First-principles data

| Compound | Space group | System | Theory | Remark | Initial-state Sn 3d core-level binding energy shift relative to the pristine crystal for an atom 2.6 Å from the defect center [eV] | Initial-state Sn 3d ΔBE referenced to the defect-free host (1 atom, distance to defect center 3.0 Å, algebraic minimum over 2 nonequivalent sites at that distance) [eV] | Initial-state ΔEB(Sn 3d) w.r.t. perfect crystal (one atom at r = 3.0 Å from defect center, higher-valued of 2 site types at this r) [eV] | Initial-state Sn 3d core-level binding energy shift relative to the pristine crystal for an atom 4.1 Å from the defect center [eV] |
|---|---|---|---|---|---|---|---|---|
| rutile O2Sn | P4_2/mnm | defect pair of an In atom occupying a Sn lattice site and H at an interstitial site, charge 0 | DFT-r2SCAN | such values missed their lab check, which had only other elements | 0.17 | -0.01 | 0.24 | -0.25 |